DFT results

α-quartz SiO2(10-10) surface with 7.6 vicinal Si-OH groups per nm², etch step (*O)2SiF2 + Cl2(g) → (*O)SiClF2 + *OCl (Cl2 breaking the Si-O back bond; once the site has reacted with 1 HF), 1.31 nm² cell by r2SCAN+rVV10 → slab HOMO energy vs. vacuum before the reaction step -8.29 eV, lowest unoccupied level of the slab relative to the vacuum level before reaction -2.08 eV, out-of-plane dipole change per cell at the transition state (relative to the surface before reaction, positive outwards) -0.11 e Å